Task: estimate the r2SCAN+rVV10 result for an unsupported 6-cation-layer HfO2 (100) slab cleaved from the monoclinic P21/c phase (at -3% biaxial strain, bare) (remark: not checked against measurements).
Answer: interlayer separation Δz between cation planes 1 and 2 (plane 1 at the surface, two-face average) 2.277 angstrom, interlayer separation Δz between cation planes 2 and 3 (plane 1 at the surface, two-face average) 2.821 angstrom and interlayer separation Δz between cation planes 3 and 4 (plane 1 at the surface, two-face average) 2.309 angstrom

Q: What does r2SCAN+rVV10 give for an unsupported 5-cation-layer ZrO2 (-111) slab cleaved from the monoclinic P21/c phase (with 4 × (O added as a peroxide) on each face per 44 Å² cell) (remark: not checked against measurements)?
A: The interlayer separation Δz between cation planes 1 and 2 (plane 1 at the surface, two-face average) is 3.179 angstrom and the interlayer separation Δz between cation planes 2 and 3 (plane 1 at the surface, two-face average) is 3.154 angstrom.

Task: estimate the r2SCAN+rVV10 result for a free-standing (112) slab of tetragonal (P42/nmc) Hf0.5Zr0.5O2 with 8 cation layers (indexed on a 3.6 × 3.6 × 5.2 Å cell, Hf and Zr in alternate planes, 1×2 cell, bare) (remark: not checked against measurements; the film left that phase as it relaxed, and what it became depends on the search).
Answer: interlayer separation Δz between cation planes 1 and 2 (plane 1 at the surface, two-face average) 1.303 angstrom, interlayer separation Δz between cation planes 2 and 3 (plane 1 at the surface, two-face average) 2.224 angstrom, interlayer separation Δz between cation planes 3 and 4 (plane 1 at the surface, two-face average) 1.490 angstrom and interlayer separation Δz between cation planes 4 and 5 (plane 1 at the surface, two-face average) 2.128 angstrom